Cu(acac)2 adsorbed on Al-terminated θ-CuAl2(001) precovered with 1.6 acac per nm², 1.83 nm² cell, acac: acetylacetonate
functional: optB88-vdW//rev-vdW-DF2
remark: the same calculation in rev-vdW-DF2 missed its lab check on clean surfaces; the surface itself rearranges; the layer rearranges into a higher form than its reference, and a lower one may exist; it may split as it lands; a bond is so stretched that an adsorbate may be little more than its pieces
change in adsorption energy from the clean surface (positive if weaker): 0.19 eV